Simulation summary

FePt3Zn2 (P4/mmm)
functional: HSE12s
volume per atom: 14.4 A^3/atom